Computed values

PBEsol gives the band of the bend of OH bonded to Hf and Si (one mode per cell) at the reacting site after the step Ge-O-H* + Hf(NMe2)4 → Ge-O-Hf(NMe2)3* + HNMe2 (earlier: GeCl4 binds at O-H and loses Cl as HCl, then H2O replaces the grafted group's Cl with OH, releasing HCl (three times)) on α-cristobalite SiO₂(101) surface with 4.9 single silanol groups per nm² (1.6 nm² cell) (remark: not checked against measurements; the product may have lower forms; rough, from few k-points) an infrared intensity (per cell, summed over both in-plane directions) of 12 km/mol.